Calculated properties

(001) monoclinic Al4O8Si surface (space group No. 12), film thickness 22.1 Å
functional: LDA
electron affinity: 4.40 eV

rock-salt PbSe (space group Fm-3m), (001) surface, 15.3 Å film
functional: LDA
electron affinity: 4.13 eV
experiment: PbSe (Fm-3m): electron affinity 4.2 eV

rhombohedral BiSbSeTe2 (space group No. 160), 2D slab, 1-layer
functional: LDA
remark: doubtful
electron affinity: 5.01 eV

Pb5S4Se (space group Immm), (010) surface, 5.9 Å film
functional: PBEsol
electron affinity: 2.98 eV

(110) chalcopyrite AgInSe2 surface (space group No. 122), film thickness 4.3 Å
functional: PBEsol
electron affinity: 4.02 eV

cassiterite (O2Sn), (100)-oriented surface, film thickness 9.7 Å
functional: PBE
electron affinity: 6.55 eV
experiment: O2Sn (P42/mnm): electron affinity 4.3 eV

(11-20) rhombohedral BiLi2NbO6 surface (space group No. 148), film thickness 10.5 Å
functional: PBEsol
electron affinity: 6.37 eV

(10-10) rhombohedral CdPbS2 surface (space group No. 166), film thickness 3.5 Å
functional: PBE+D3(BJ)
electron affinity: 3.66 eV

ordered Hf0.5Zr0.5O2, (010)-oriented film, ca. 10 Å thick, in the ordered crystal's own setting
functional: HSE06@PBE
electron affinity: 3.09 eV

(11-20) trigonal C2PdRb2 surface (space group No. 164), film thickness 8.0 Å
functional: PBE
electron affinity: 1.92 eV

AlS, cadmium-for-aluminum substitution in a sheet, substituted fraction x = 1/18
functional: LDA
remark: doubtful
electron affinity: 5.71 eV

Br3F3Sc2, selenium-for-bromine substitution in a sheet, substituted fraction x = 1/12
functional: r2SCAN+rVV10
remark: doubtful
electron affinity: 4.97 eV

(110) Si surface, slab thickness 7.7 Å, H-passivated
functional: vdW-DF-cx
electron affinity: 3.62 eV

wurtzite MgTe (space group P63mc), (11-20) surface, 6.8 Å film
functional: PBEsol
electron affinity: 3.13 eV

(010) monoclinic ordered HgS0.5Se0.5 surface (space group No. 8), film thickness 4.3 Å
functional: PBEsol
electron affinity: 4.08 eV

(11-20) trigonal ordered Ga0.5Al0.5As surface (space group No. 156), film thickness 16.0 Å
functional: r2SCAN
electron affinity: 3.89 eV

LuInAsCl, neutral Cl vacancy in a sheet, 36-atom cell
functional: PBEsol
remark: doubtful
electron affinity: 3.39 eV

(010) orthorhombic Sc2Se3 surface (space group No. 62), film thickness 3.8 Å
functional: PBE
electron affinity: 4.12 eV

SnGeS4, sheet
functional: PBE
electron affinity: 4.62 eV

SnGe3 (space group P3m1), (11-20) surface, 8.3 Å film, hydrogen-capped
functional: PBE
electron affinity: 3.47 eV

InP, (110)-oriented film, roughly 8 Å in thickness, outermost P sites occupied by Sb
functional: PW91
electron affinity: 3.71 eV

(10-10) wurtzite CdTe surface, film thickness 15.9 Å
functional: PBEsol
electron affinity: 4.15 eV
experiment: CdTe (cubic, F-43m): electron affinity 4.28 eV

(100) BCT-OZn surface, film thickness 5.5 Å
functional: PBEsol
electron affinity: 4.07 eV
experiment: OZn (P63mc): electron affinity 4.5 eV

ZnSiO3 (space group C2/m), (001) surface, 22.1 Å film
functional: WC
electron affinity: 4.94 eV